## Ti impurity at the Σ17 (410)/[001] symmetric tilt boundary of fcc Cu, taking the place of copper atoms, 1.26 solute atoms per square nanometre
DFT (LDA) results
remark: the functionals differ on the solute's moment
Ti solute magnetic moment: 0.00 μ_B